Computed values

MACE-MPA-0 (machine-learned potential) predicts that Sc6RuTe2 [P-62m, no. 189] (uniaxial strain ∥ [1-100]: -2.25%) has a volume of 22.3 Å³/atom.